Computed values

When La$_{2}$IrTa$_{3}$O$_{12}$ in P$\bar{1}$, triclinic is calculated with r2SCANh, the calculated density is 8.26 g/cm^3 and the formation energy with respect to competing phases is 54 meV atom⁻¹.
When LiMnAl$_{2}$ in P4/mmm, tetragonal is calculated with r2SCAN, the calculated density is 3.32 g/cm^3, the formation energy with respect to competing phases is 50 meV atom⁻¹, the E$_{coh}$ is 3.21 eV atom⁻¹ and the density of states at the Fermi energy is 0.38 per eV per atom.
We ran r2SCAN on Ni2Ge in C2/c and found that its calculated density is 8.73 g/cm^3, its formation energy with respect to competing phases is 25 meV atom⁻¹, its E$_{coh}$ is 4.63 eV atom⁻¹ and its density of states at the Fermi energy is 0.29 per eV per atom.
When Ag$_{3}$CdGa$_{2}$Te$_{6}$ in Pm, monoclinic is calculated with r2SCAN, the calculated density is 5.88 g/cm^3, the formation energy with respect to competing phases is 49 meV atom⁻¹, the E$_{coh}$ is 2.70 eV atom⁻¹ and the density of states at the Fermi energy is 0.34 per eV per atom.
We ran r2SCAN on NiPd$_{3}$Pt$_{2}$ in P4/mmm, tetragonal and found that its calculated density is 14.76 g/cm^3, its formation energy with respect to competing phases is 1 meV atom⁻¹, its E$_{coh}$ is 4.80 eV atom⁻¹ and its density of states at the Fermi energy is 1.01 per eV per atom.
Experiment gives BiAlO3 (R3c) a density of 8.201 g/cm³ (perovskite, from unit-cell volume). We ran r2SCAN on rhombohedral BiAlO$_{3}$ in R3c, rhombohedral and found that its calculated density is 8.47 g/cm^3, its formation energy with respect to competing phases is 53 meV atom⁻¹ and its E$_{coh}$ is 5.14 eV atom⁻¹.
We ran r2SCAN+rVV10 on In2Ti3Cl8 in R3m and found that its calculated density is 3.41 g/cm^3, its formation energy with respect to competing phases is 105 meV atom⁻¹ and its E$_{coh}$ is 3.91 eV atom⁻¹.
When monoclinic TlCoFe₂Te₃ in P2₁/m is calculated with r2SCAN, the calculated density is 7.61 g/cm^3, the formation energy with respect to competing phases is 56 meV atom⁻¹, the E$_{coh}$ is 3.43 eV atom⁻¹ and the density of states at the Fermi energy is 0.50 per eV per atom.
We ran r2SCAN on Hf4TaIr2Cu3Al2Sn3 in C2 and found that its calculated density is 10.79 g/cm^3, its formation energy with respect to competing phases is 78 meV atom⁻¹ and its E$_{coh}$ is 5.59 eV atom⁻¹.
Experimentally, RhAs2 (P21/c) has a density of 8.15 g/cm³ (CoSb2 type, X-ray density, X-ray diffraction). We ran r2SCAN on RhAs$_{2}$ in P2$_{1}$/c, monoclinic and found that its calculated density is 8.01 g/cm^3, its formation energy with respect to competing phases is -64 meV atom⁻¹ and its E$_{coh}$ is 4.28 eV atom⁻¹.
When RaHo$_{2}$Th(OH)$_{12}$ in P$\bar{6}$, hexagonal is calculated with r2SCAN, the calculated density is 6.05 g/cm^3 and the formation energy with respect to competing phases is 53 meV atom⁻¹.
We ran r2SCAN on NbO(PO$_{4}$) in P4/n, tetragonal and found that its calculated density is 4.00 g/cm^3, its formation energy with respect to competing phases is -37 meV atom⁻¹ and its E$_{coh}$ is 6.12 eV atom⁻¹.
When Al$_{2}$WO$_{6}$ in P321, trigonal is calculated with r2SCAN, the calculated density is 6.46 g/cm^3, the formation energy with respect to competing phases is 72 meV atom⁻¹ and the E$_{coh}$ is 6.37 eV atom⁻¹.
We ran r2SCAN on Sc3Zr6C8 in R-3 and found that its calculated density is 5.43 g/cm^3, its E$_{coh}$ is 7.14 eV atom⁻¹ and its density of states at the Fermi energy is 0.111 per eV per atom.
We ran r2SCAN on Cu7O4 in R-3m and found that its calculated density is 5.75 g/cm^3, its formation energy with respect to competing phases is 95 meV atom⁻¹, its E$_{coh}$ is 3.98 eV atom⁻¹ and its density of states at the Fermi energy is 0.56 per eV per atom.
We ran r2SCAN on TiNbC$_{2}$ in R$\bar{3}$m, rhombohedral and found that its calculated density is 6.39 g/cm^3, its formation energy with respect to competing phases is 7 meV atom⁻¹, its E$_{coh}$ is 7.43 eV atom⁻¹ and its density of states at the Fermi energy is 0.30 per eV per atom.